formula, symmetry, system, theory, V/N [Å³/atom]
tetragonal CuAgAl2Se4, I-4, under biaxial strain of +1% in the (001) plane, DFT-PBEsol, 22.9
orthorhombic Zn5SSe3Te, Imm2, under biaxial strain of +3% in the (001) plane, Stillinger-Weber (force field), 24.0
TiNbAl6, C2/m, at 8 GPa, vdW-DF, 15.4
Li6PbO5, I4mm, -, WC, 10.2
Sn2C, Imma, -, DFT-PBEsol, 20.3
PbTiO2S, P4mm, at 10 GPa, PW91, 15.3
rhombohedral PbSnTe2, R-3m, -, r²SCAN+SOC, 33.5
monoclinic GeSi2, C2/m, +1.5% [100] uniaxial strain, GFN1-xTB (tight binding), 23.0
orthorhombic NaLaZr2O6, Imm2, -, DFT-PBEsol, 13.3
tetragonal HfSn3S8, P-4m2, -, DFT-PBE, 23.4
trigonal Li6VCr2F18, P-3m1, -, PBE+U, 10.9
trigonal Ge2C, P3m1, -, MACE-MPA-0 (machine-learned potential), 15.2